Simulation summary

AgCdGaTe3 (space group #1) was studied in r2SCAN, where its lattice constant a equals 4.459 Å, its lattice constant b equals 6.466 Å, its lattice constant c equals 7.778 Å, its density equals 5.770 g/cm³, its mean distance to the nearest neighbour equals 2.682 Å and its mean distance from Ag to its 4 nearest neighbours equals 2.782 Å.

CuAgHgSnSe2Te2 (space group #5) ((010) in-plane biaxial strain of +0.8%) was studied in PET-OMat-S (machine-learned potential), where its energy relative to the unstrained cell equals 0.509 meV/atom and its mean in-plane stress, positive in tension equals 0.326 GPa.

Within WC, Cu8Ga (space group #139) is found to have a density of states within about 0.2 eV of the Fermi level of 0.308 states/eV per atom.

ordered AgInTe0.5S1.5 (space group #5) was studied in r2SCAN, where its formation energy equals -0.5 eV/atom.